bare Si(100), with buckled dimers (p(2×2)), surface Si atom (bonded to 3 Si, and to C of the adsorbate; 0.5 Å below the adsorbate-free surface's top heavy atom) beside intact adsorbed CO, coverage 0.85 per nm² | r2SCAN ΔSCF on r2SCAN+rVV10 geometries | E_B(Si 2p3/2) (adsorbate-free surface E_vac = 0, calibrated to one experimental line) 105.09 eV | Si 2p3/2 binding energy shift relative to the substrate peak 0.85 eV | initial-state contribution to the Si 2p3/2 core-level shift relative to the substrate peak 0.61 eV | final-state (screening) contribution to the Si 2p3/2 binding energy shift from the substrate line 0.24 eV
NiSi(010) (clean surface, Pnma indexing, b = shortest axis), surface Si atom (bonded to 4 Ni and Si, and to I of the adsorbate; level with the adsorbate-free surface's top heavy atom; one of 2 alike) beside reacted SiI4 (split into I2Si (on Ni and Si) and 2 × I (on Ni and Si)), areal coverage of 0.89 per square nanometer | r2SCAN ΔSCF on r2SCAN+rVV10 geometries (remark: its lab check passed, but had no case like this; the thin slab distorts; the surface is metastable, as it has a lower form; other products may be lower) | Si 2p3/2 core-level binding energy relative to E_F (calibrated against one experimental peak) 99.63 eV | Si 2p3/2 binding energy shift relative to the substrate peak 0.06 eV | initial-state contribution to the Si 2p3/2 core-level shift relative to the substrate peak 0.14 eV | final-state (screening) contribution to the Si 2p3/2 binding energy shift from the substrate line -0.08 eV